We ran DFT-r2SCAN on tetragonal HgCu₂SiS₄ (space group I4̄2m, tetragonal) (temperature: 600, carriers: holes, doping: 19) and found that its AMSET hole mobility along the second-best axis at 600 K is 5 cm²/Vs, its relative contribution of polar optical phonons to hole scattering in the pure crystal at 600 K is 94 %, its polar optical phonon scattering rate of holes in the pure crystal at 600 K is 230.0 per ps, its μ_h (p = 10¹⁹ cm⁻³, 600 K, AMSET) is 5 cm²/Vs, its AMSET electrical conductivity at 600 K for a hole concentration of 10¹⁹ cm⁻³ is 7 S/cm and its AMSET best-axis power factor S²σ at optimal hole doping at 600 K is 22.4 μW/(cm K²).
When monoclinic Ag₂Ca₄O₇ (space group P2₁/c, monoclinic) (temperature: 600, carriers: holes, doping: 19) is calculated with r2SCAN+U, the AMSET hole mobility along the second-best axis at 600 K is 4 cm²/Vs, the relative contribution of polar optical phonons to hole scattering in the pure crystal at 600 K is 94 %, the polar optical phonon scattering rate of holes in the pure crystal at 600 K is 320.3 per ps, the μ_h (p = 10¹⁹ cm⁻³, 600 K, AMSET) is 4 cm²/Vs, the AMSET electrical conductivity at 600 K for a hole concentration of 10¹⁹ cm⁻³ is 6 S/cm and the AMSET best-axis power factor S²σ at optimal hole doping at 600 K is 5.9 μW/(cm K²).
When tetragonal In₂GeS (space group I4̄2d, tetragonal) (temperature: 600, carriers: holes, doping: 19) is calculated with DFT-r2SCAN, the AMSET hole mobility along the second-best axis at 600 K is 12 cm²/Vs, the relative contribution of polar optical phonons to hole scattering in the pure crystal at 600 K is 87 %, the polar optical phonon scattering rate of holes in the pure crystal at 600 K is 100.7 per ps, the μ_h (p = 10¹⁹ cm⁻³, 600 K, AMSET) is 11 cm²/Vs, the AMSET electrical conductivity at 600 K for a hole concentration of 10¹⁹ cm⁻³ is 18 S/cm and the AMSET best-axis power factor S²σ at optimal hole doping at 600 K is 43.1 μW/(cm K²).
When rhombohedral InZnAsTe (space group R3m, rhombohedral) (temperature: 600, carriers: holes, doping: 19) is calculated with DFT-r2SCAN, the AMSET hole mobility along the second-best axis at 600 K is 55 cm²/Vs, the relative contribution of polar optical phonons to hole scattering in the pure crystal at 600 K is 92 %, the polar optical phonon scattering rate of holes in the pure crystal at 600 K is 57.4 per ps, the μ_h (p = 10¹⁹ cm⁻³, 600 K, AMSET) is 44 cm²/Vs, the AMSET electrical conductivity at 600 K for a hole concentration of 10¹⁹ cm⁻³ is 71 S/cm and the AMSET best-axis power factor S²σ at optimal hole doping at 600 K is 20.8 μW/(cm K²).
When hexagonal Sr₃IrC₃N₃ (space group P6₃/m, hexagonal) (temperature: 600, carriers: holes, doping: 19) is calculated with DFT-r2SCAN, the AMSET hole mobility along the second-best axis at 600 K is 0.0 cm²/Vs, the relative contribution of polar optical phonons to hole scattering in the pure crystal at 600 K is 92 %, the polar optical phonon scattering rate of holes in the pure crystal at 600 K is 937.1 per ps, the μ_h (p = 10¹⁹ cm⁻³, 600 K, AMSET) is 0.0 cm²/Vs, the AMSET electrical conductivity at 600 K for a hole concentration of 10¹⁹ cm⁻³ is 1 S/cm and the AMSET best-axis power factor S²σ at optimal hole doping at 600 K is 2.0 μW/(cm K²).
We ran DFT-r2SCAN on In2AsP (space group I-42d) (temperature: 600, carriers: holes, doping: 19) and found that its AMSET hole mobility along the second-best axis at 600 K is 59 cm²/Vs, its relative contribution of polar optical phonons to hole scattering in the pure crystal at 600 K is 88 %, its polar optical phonon scattering rate of holes in the pure crystal at 600 K is 48.6 per ps, its μ_h (p = 10¹⁹ cm⁻³, 600 K, AMSET) is 45 cm²/Vs, its AMSET electrical conductivity at 600 K for a hole concentration of 10¹⁹ cm⁻³ is 72 S/cm and its AMSET best-axis power factor S²σ at optimal hole doping at 600 K is 36.2 μW/(cm K²).
We ran DFT-r2SCAN on monoclinic Al₂Cu₂TeS₃ (space group C2, monoclinic) (temperature: 600, carriers: holes, doping: 19) and found that its AMSET hole mobility along the second-best axis at 600 K is 9 cm²/Vs, its relative contribution of polar optical phonons to hole scattering in the pure crystal at 600 K is 96 %, its polar optical phonon scattering rate of holes in the pure crystal at 600 K is 110.7 per ps, its μ_h (p = 10¹⁹ cm⁻³, 600 K, AMSET) is 6 cm²/Vs, its AMSET electrical conductivity at 600 K for a hole concentration of 10¹⁹ cm⁻³ is 10 S/cm and its AMSET best-axis power factor S²σ at optimal hole doping at 600 K is 12.2 μW/(cm K²).